Computed values

Lu4Te3SO3 [#5] was studied in LDA (remark: doubtful: it includes the strain energy of another functional's geometry), where its ΔH_mix relative to Lu4Te3S4 (C2/m) and Lu4Te3O4 (C2/m) equals 58.55 meV per atom.